Computed values

r²SCAN predicts that the (110) surface of CuSbAs2 (I-42d) (slab: large) has a r²SCAN adsorption energy of H of -0.468 eV.
r²SCAN gives Zr3H (P6322) (no spin) a volumetric mass density of 6.36 g/cm³, a crystal binding energy relative to isolated atoms of 4.97 eV/atom and an electronic density of states at the Fermi level N(E$_F$) of 1.071 per eV per atom.
r²SCAN+rVV10 predicts that Na3Sr3Bi2P (P-62m) has a volumetric mass density of 4.73 g/cm³, a signed distance to the hull of all other phases (positive above) of 25 meV/atom and a crystal binding energy relative to isolated atoms of 2.91 eV/atom.
r²SCAN gives LuNi4As (Cmmm) a volumetric mass density of 10.04 g/cm³, a signed distance to the hull of all other phases (positive above) of 77 meV/atom, a crystal binding energy relative to isolated atoms of 4.79 eV/atom and an electronic density of states at the Fermi level N(E$_F$) of 0.67 per eV per atom.